SiH3Cl* → SiH2Cl* + H* over Si-terminated CoSi2(111) in the presence of 6.3 CH2CHCH2 per nm², in-plane cell area 1.12 nm²
functional: optB88-vdW//rev-vdW-DF2
remark: not checked against measurements; the surface itself rearranges; the layer rearranges into a higher form than its reference, and a lower one may exist; the search may have missed a lower arrangement of the layer
reaction energy relative to isolated adsorbed species, without coadsorbate interactions: 0.61 eV

reaction Ni(iPr-amd)* + H* → Ni* + HiPr-amd* on Al-terminated NiAl(100), HiPr-amd: N,N'-diisopropylacetamidine, iPr-amd: N,N'-diisopropylacetamidinate
functional: r2SCAN+rVV10//rev-vdW-DF2
remark: this method puts whole depositions too far uphill
reaction energy relative to isolated adsorbed species, without coadsorbate interactions: 0.32 eV